Formula & Symmetry & Case & Functional & Remark & Result \\
\hline
SrMgAg & - & (100)-oriented slab, around 9 Å in thickness, indices relative to the ordered structure's axes, outermost Ag exchanged for Hg & HSE06 & doubtful & DOS within ~0.2 eV of E$_{F}$ 0.694 states/eV per atom \\
Ag$_{3}$Ga$_{2}$ & R$\bar{3}$ & (10$\bar{1}$1) facet, 12.0 Å slab & LDA & doubtful & DOS within ~0.2 eV of E$_{F}$ 0.306 states/eV per atom \\
Fe$_{2}$NiAs & I$\bar{4}$ & (100) facet, 9.1 Å slab & r²SCAN & - & DOS within ~0.2 eV of E$_{F}$ 0.688 states/eV per atom; spin polarization around the Fermi energy -42.47 %; largest single-site spin moment (m$_{max}$) 2.961 Bohr magnetons \\
Y$_{2}$SnC & R$\bar{3}$m & - & LDA & - & DOS within ~0.2 eV of E$_{F}$ 0.340 states/eV per atom; Fermi velocity averaged over the Fermi surface 5.652 10⁵ m/s \\
Pd2CuIn & I4/mmm & (100) surface, 10.1 Å film & vdW-DF3-opt1 & doubtful & DOS within ~0.2 eV of E$_{F}$ 0.378 states/eV per atom \\
Ca$_{3}$NiAl$_{3}$Si$_{2}$ & P$\bar{6}$2m & (10$\bar{1}$0) facet, 5.9 Å slab & r²SCAN & - & DOS within ~0.2 eV of E$_{F}$ 1.024 states/eV per atom \\
TiRu$_{5}$Si$_{4}$ & P4/mmm & - & GGA-PBEsol & - & DOS within ~0.2 eV of E$_{F}$ 0.233 states/eV per atom; Hill-averaged shear modulus G$_{H}$ 113.1 GPa; E$_{Hill}$ 297.4 GPa; elastic stiffness c11 487.5 GPa; elastic stiffness c12 139.7 GPa; elastic stiffness c13 169.8 GPa \\
La3ZnAl3Si2 & P-62m & (10-10) surface, 6.2 Å film & r²SCAN & - & DOS within ~0.2 eV of E$_{F}$ 0.386 states/eV per atom \\
NiCu$_{4}$Al$_{2}$ & R3m & (11$\bar{2}$0) facet, 4.0 Å slab & HSE06 & - & DOS within ~0.2 eV of E$_{F}$ 0.365 states/eV per atom \\
Ta$_{6}$Nb & C2/m & (100) facet, 5.1 Å slab & BEEF-vdW & - & DOS within ~0.2 eV of E$_{F}$ 1.197 states/eV per atom \\
La$_{2}$Ni$_{3}$Si$_{2}$ & C2/m & (100) facet, 9.5 Å slab & LDA & - & DOS within ~0.2 eV of E$_{F}$ 0.693 states/eV per atom \\
barium manganese rhodium phosphide BaMnRhP2 & I-4m2 & - & HSE06 & - & DOS within ~0.2 eV of E$_{F}$ 0.345 states/eV per atom \\
La$_{3}$CSb & P6$_{3}$/mmc & - & HISS & - & DOS within ~0.2 eV of E$_{F}$ 0.785 states/eV per atom \\
MgAg3Zn3 & P63/m & (0001) surface, 9.0 Å film & HSE06 & - & DOS within ~0.2 eV of E$_{F}$ 0.364 states/eV per atom \\
Zr2TiC2 & C2/m & - & r²SCAN & - & DOS within ~0.2 eV of E$_{F}$ 0.376 states/eV per atom \\
HfCoAl & P$\bar{6}$2m & (10$\bar{1}$0) facet, 5.9 Å slab & r2SCAN+rVV10 & doubtful & DOS within ~0.2 eV of E$_{F}$ 0.887 states/eV per atom \\